First-principles data

Task: estimate the HSE06 on r2SCAN geometries result for an In atom (neighbours O at 2.03, 2.08, 2.09 and 2.20 Å; nearest metal Zn at 3.10 Å; 2.44 Å from the defect) at an O vacancy (charge +2; the missing O was bonded to 1 In, 1 Ga and 1 Zn; nearest metals Zn at 2.3 Å, In at 2.4 Å, Ga at 2.6 Å, In at 3.0 Å and In at 3.2 Å) in amorphous oxide with a metal composition of In:Ga:Zn = 2:3:1 (remark: such values missed their lab check, which had only other elements; a learned potential made the glass; includes a lasting rearrangement of the glass).
Answer: ¹¹⁵In C_Q 700 MHz and quadrupolar asymmetry parameter ηQ 0.28

Q: What does r²SCAN give for a Ga atom (bonded to 4 O; 2.76 Å from the defect) at an O vacancy (charge +2; the missing O was bonded to 2 Ga; nearest metals Ga at 1.9 Å, Ga at 2.7 Å, Ga at 2.8 Å, In at 2.8 Å and Ga at 3.1 Å) in amorphous In-Ga-O with In:Ga = 1:2 (remark: not checked against measurements; a learned potential made the glass; without the cell's charged background, about 0.2 eV higher per unit of positive charge; with the core hole its sign may differ)?
A: The initial-state contribution to the Ga 1s binding energy shift from the average over Ga atoms in the defect-free film is -0.26 eV and the initial-state gallium 1s core-electron binding energy minus that of the same atom without the defect is -0.19 eV.

Task: estimate the B2GP-PLYP-D3(BJ)//ωB97X-D3(BJ) result for gaseous MnCp(CO)(PF3) (name: carbonyl(cyclopentadienyl)(trifluorophosphine)manganese) (remark: not checked against measurements; a ground state's spin is unsure; spin-contaminated).
Answer: vertical ionization energy 7.30 eV, adiabatic IE 7.02 eV, vertical electron affinity 0.77 eV and EA_ad 1.45 eV

Task: estimate the HSE result for a Si vacancy close to the Si(001)/SiO2 interface in model no. 3 (2.1 Å into the Si from interface 1, at a site bonded to 4 Si) (remark: one site in one model; one charge is only metastable; the defect moves or rebonds away from this site; includes a wider rearrangement of the stack; its rebonding leaves an atom further out short of a bond; this method missed its lab check).
Answer: thermodynamic transition level ε(-1/-2) relative to the valence band maximum of amorphous SiO2 4.87 eV and EC − Et (-1/-2, a-SiO2) 2.60 eV

Q: What does r2SCAN-D4/SMD//B3LYP-D4 with no outer waters give for the aqueous equilibrium [Ce(H2O)8]³⁺ + CH3O3S⁻ ⇌ [Ce(CH3O3S)(H2O)8]²⁺ (ligand, in any protonation state: methanesulfonate) (remark: the same calculation in ωB97M-V/SMD missed its lab check; the method's mean absolute error on like measurements is 10.1 log units; Ce's f orbital was held fixed, which can move it by several kJ/mol)?
A: The log10 K_assoc at T = 25 °C is 2.3.

Q: What does collision-limit rate theory on ωB97M-V//ωB97X-D3(BJ) give for the gas-phase ligand exchange HfHCl3 + BH3 → HfH2Cl2 + BH2Cl (remark: not checked against measurements; no saddle was found, and the real rate may be far lower; the pair may be trapped as a complex)?
A: The log10 of an upper limit on the rate constant (cm³ molecule⁻¹ s⁻¹) at 100 °C in the high-pressure limit is -23.7, the log10 of an upper limit on the rate constant (cm³ molecule⁻¹ s⁻¹) at 200 °C in the high-pressure limit is -20.4, the log10 of an upper limit on the rate constant (cm³ molecule⁻¹ s⁻¹) at 300 °C in the high-pressure limit is -18.2 and the log10 of an upper limit on the rate constant (cm³ molecule⁻¹ s⁻¹) at 400 °C in the high-pressure limit is -16.7.

Task: estimate the r²SCAN result for O-deficient orthorhombic Pca2_1 Hf0.5Zr0.5O2 with uncompensated vacancies on 3.12% of the O sites ((001) film at -2% biaxial strain, one quasi-random Hf16Zr16O62 cell) (remark: not checked against measurements).
Answer: unit-cell edge length a 5.156 Å, cell parameter b 4.951 Å and c-axis lattice constant 5.130 Å

Task: estimate the r2SCAN-D4/SMD//B3LYP-D4 result for the aqueous cleavage of the Sn-O bond of Sn(OH)F2-OSn(OH)3 (a cluster model of SnO2) by HF (3 further explicit waters, etchant at 1 mol/L, a path on which the metal first binds the new group) (remark: this method missed its lab check; the metal has fewer neighbors than in many solids, so may react far more easily than its film; the metal may hold too few waters; ωB97M-V's barriers on metals are below measured ones; forms with a further bridge, which can be much lower, were left out).
Answer: ΔG‡(25 °C, largest rise from reactants or any earlier minimum) 65.4 kJ/mol and lg(k/s⁻¹) per bond from Eyring theory at 25 °C and c(etchant) = 1 mol/L 1.3

Task: estimate the harmonic transition-state theory on r2SCAN+rVV10//rev-vdW-DF2 result for the reaction CH3CHCH2* → CH2CHCH2* + H* on Si-terminated PtSi(011) (axes b < a < c) precovered with 12.7 Pt per nm² (1.58 nm² cell) (remark: the same calculation in rev-vdW-DF2 missed its lab check on clean surfaces' barriers; the surface itself rearranges; the layer rearranges into a lower form than its reference; the layer has a lower arrangement that the search missed; counts from the reactant's rearranged layer; the layer is metastable).
Answer: log10(kf/s⁻¹) at 200 °C 6.5, log10(kf/s⁻¹) at 300 °C 7.6 and log10(kf/s⁻¹) at 400 °C 8.3

Q: What does r2SCAN molecular dynamics give for the N primary knock-on atom (PKA) in BN (F-43m, #216) (bonded to 4 B, 184-atom cell at 0 K, kicked about 3° off [111], 68° from pointing at a bonded neighbour, on a line that passes 0.2 Å from the B atom 4.7 Å ahead) (remark: not checked against measurements; from the kinematics of one head-on collision with a free atom)?
A: The kinematic threshold energy Eth of incident Xe ions for any lasting lattice damage is 89.3 eV and the minimum incident electron energy to transfer the threshold displacement energy (any surviving defect) is 170 keV.

Task: estimate the r²SCAN result for an O atom (bonded to 4 In at 2.14 to 2.24 Å) in amorphous-phase In2O3 (defect-free, quenched sample 7) (remark: such values missed their lab check; a learned potential made the glass; the sign means little, as η is near 1).
Answer: ¹⁷O quadrupole coupling constant (C_Q) -1.63 MHz and quadrupolar asymmetry parameter ηQ 0.98

Q: What does HSE give for a Si vacancy near the interface of SiO2 on 4H-SiC(1-100) (1.9 Å into the 4H-SiC from interface 1, at a site bonded to 4 C) (remark: one site in one model; the defect moves or rebonds away from this site; its rebonding leaves an atom further out short of a bond; a broken-symmetry spin state; this method missed its lab check)?
A: The trap energy ET − EV for the +1/0 transition, with EV of 4H-SiC is 1.82 eV, the EC − ε(+1/0) of 4H-SiC is 1.31 eV, the thermodynamic transition level ε(+1/0) relative to the valence band maximum of amorphous SiO2 is 3.97 eV and the EC − Et (+1/0, a-SiO2) is 3.50 eV.

Q: What does ωB97M-V//ωB97X-D3(BJ) give for the gas-phase ligand exchange Mo(CH2CHCH2)Cp(CO)2 + Al(C2H5)3 → Mo(C2H5)Cp(CO)2 + Al(CH2CHCH2)(C2H5)2 (remark: not checked against measurements)?
A: The activation enthalpy at 298 K relative to the separated reactants on the singlet surface is 102.2 kJ/mol.

Task: estimate the r²SCAN result for Mn diffusing by the vacancy mechanism in IrO2 (P4_2/mnm, #136) (on Ir's site, paired with a vacancy of Ir) (remark: not checked against measurements; a saddle isn't fully relaxed; a lower path may be missing; activation energies built on it missed their lab check).
Answer: barrier to long-range 3D migration 4.60 eV and highest saddle-point energy for solute jumps, relative to the most stable solute–vacancy pair 3.05 eV

Task: estimate the r2SCAN+rVV10 on r2SCAN geometries result for the recoil ejection of H from the surface of initially bare Si(100), with buckled dimers (p(2×2)), then modified (added H: 3.4 per nm²) (kick along the outward normal to the H atom, which has 1 H-Si bond to the surface and is outermost, 1.18 nm² cell at 0 K) (remark: the same calculation in r2SCAN missed its lab check on differences between elements' cohesive energies).
Answer: vertical dissociation energy for removing a neutral hydrogen atom at fixed geometry 3.51 eV

Q: What does r²SCAN give for Ce_Zr in orthorhombic PbZrO3 (remark: this charge state isn't settled)?
A: The distance between Ce and its nearest neighbor O in the +1 charge state is 2.18 Å, the Ce dopant offset from the lattice site at q = +1 is 0.03 Å, the distance between Ce and its nearest neighbor O in the 0 charge state is 2.18 Å, the Ce dopant offset from the lattice site at q = 0 is 0.02 Å, the distance between Ce and its nearest neighbor O in the -1 charge state is 2.25 Å and the Ce dopant offset from the lattice site at q = -1 is 0.06 Å.